With DFT-r2SCAN, we obtain for S incorporated on the Cl sublattice in cubic Fr2SiCl6 (Fm-3m) (1-in-24 replacement) a lattice parameter a of 10.48 Å, an average distance from the dopant atom to the nearest neighboring atom of 2.195 Å and an atomic volume change ΔΩ/Ω0 of 0.305 %.
With DFT-r2SCAN, we obtain for the (001) surface of Ta2WGe3Si3 (C2) (19.8 Å film) an electron work function of 4.2 eV.